DFT results

| compound | method | shortest distance across [Å] | interface dipole [eV] |
|---|---|---|---|
| hexagonal Ti$_2$GaC(0001) grown on hexagonal CdS(10$\bar{1}$0) | r2SCAN+rVV10 | 2.42 | -0.185 |
| hexagonal C(0001) grown on cubic SrTiO$_3$(100) | r2SCAN+rVV10 | 3.09 | -0.425 |